Task: estimate the DFT-PBEsol result for an atomically thin sheet of Sn2Ge2SeS7.
Answer: enthalpy of mixing from the two-dimensional end members SnGeSe4 and SnGeS4 of the same structure type 0.633 meV/atom